Simulation summary

Ruddlesden-Popper barium orthostannate, K on the Ba site (K(Ba)); r2SCAN with HSE06 band edges (remark: further charges may be stable); zero-phonon line (ZPL) for electron capture at q = 0: 3.49 eV; relaxation energy for electron capture in charge state 0: 0.88 eV; mean phonon energy of the q → q − 1 electron-capture transition with q = 0: 45 meV; HR factor S, lower limit (e⁻ capture, charge state 0): 19.8; classical NMP barrier (e⁻ capture, initial charge state 0): 1.92 eV; emission peak energy for radiative electron capture in charge state 0: 2.61 eV